Calculated properties

Calculations on C14H6Mn2O6 (P-1) with HSE06+D3 (remark: doubtful) yield a mh* (harmonic average over directions) of 7.552 mₑ.
With HSE06, we obtain for CaPbTeO6 (#149) (at the lattice parameters of SrPbTeO6) (remark: doubtful) a mh* (harmonic average over directions) of 5.513 mₑ.
Calculations on Ag2AlBiO4 (#10) with SCAN (remark: doubtful) yield a mh* (harmonic average over directions) of 0.831 mₑ.
With TPSS, we obtain for BAlN2 (#29) (+3% (001) biaxial strain, out-of-plane dimension fixed) a mh* (harmonic average over directions) of 0.670 mₑ, an energy relative to the unstrained structure of 29.10 meV/atom and a mean in-plane stress (negative in compression) of 18.60 GPa.
Calculations on alpha-Al4SiC4 with r²SCAN yield a mh* (harmonic average over directions) of 1.067 mₑ.
With r²SCAN, we obtain for Cs2Rb2HgSb2 (R-3m) (-2% biaxial strain in the (0001) plane) a mh* (harmonic average over directions) of 1.252 mₑ, an energy relative to the unstrained structure of 3.208 meV/atom and a mean in-plane stress (negative in compression) of -0.477 GPa.
Calculations on LuCuP2Se6 (#163) with rev-vdW-DF2 yield a mh* (harmonic average over directions) of 1.173 mₑ.
Calculations on ScIn6GaN8 (#156) with LDA yield a mh* (harmonic average over directions) of 0.262 mₑ.
With TASK, we obtain for Sb4SSe3Te2 (#160) a mh* (harmonic average over directions) of 0.989 mₑ.
Calculations on Hf2SnGeO8 (#119) with PBEsol (remark: doubtful) yield a mh* (harmonic average over directions) of 1.600 mₑ.
With PBEsol, we obtain for Cd2Mg3Te5 (I-4m2) a mh* (harmonic average over directions) of 0.306 mₑ.
With r²SCAN, we obtain for Pb3MgS4 (#123) a mh* (harmonic average over directions) of 0.150 mₑ.
Calculations on wolframite InTaO4 (P2/c) (+2% biaxial strain in the (010) plane, other dimensions held) with mBJ (remark: doubtful) yield a mh* (harmonic average over directions) of 2.512 mₑ.
Calculations on GeP2O6F2 (#147) (at the lattice parameters of SnP2O6F2) with rev-vdW-DF2 (remark: doubtful) yield a mh* (harmonic average over directions) of 3.366 mₑ.
With PBEsol, we obtain for Al4GaSb5 (#82) a mh* (harmonic average over directions) of 0.148 mₑ, a Voigt–Reuss–Hill shear modulus of 29.20 GPa, an aggregate Young's modulus Y (VRH) of 74.12 GPa, a C11 of 86.61 GPa and a C12 of 33.84 GPa.
Calculations on Ca3SiN3 (#148) (at the lattice parameters of Sr3SiN3) with SCAN yield a mh* (harmonic average over directions) of 0.764 mₑ.
Calculations on MgHgGe2P4 (#82) (+2.4% strain along [001], no Poisson relaxation) with TM yield a mh* (harmonic average over directions) of 0.273 mₑ, an energy relative to the unstrained structure of 3.019 meV/atom and a uniaxial stress (tension positive) of 1.925 GPa.
With PBEsol, we obtain for Ga2B3N5 (#8) (biaxially strained by +0.75% in the (010) plane) (remark: doubtful) a mh* (harmonic average over directions) of 0.656 mₑ.
Calculations on BAs (#136) (at the lattice parameters of BP) with r²SCAN yield a mh* (harmonic average over directions) of 0.312 mₑ.
With SCAN, we obtain for CsAlAsH (#156) (+2.4% (0001) biaxial strain, out-of-plane dimension fixed) a mh* (harmonic average over directions) of 1.105 mₑ, an energy relative to the unstrained structure of 8.741 meV/atom and a mean in-plane stress (negative in compression) of 2.288 GPa.
With LDA, we obtain for K2NaNF6 (#225) (remark: doubtful) a mh* (harmonic average over directions) of 6.386 mₑ.
Calculations on Rb2SiAsP (#46) with PBEsol yield a mh* (harmonic average over directions) of 0.760 mₑ.
Calculations on Bi2TaNbO8 (P2/c) with r²SCAN yield a mh* (harmonic average over directions) of 0.691 mₑ.
With HLE16, we obtain for KMgCuO2 (#13) (remark: doubtful) a mh* (harmonic average over directions) of 1.458 mₑ.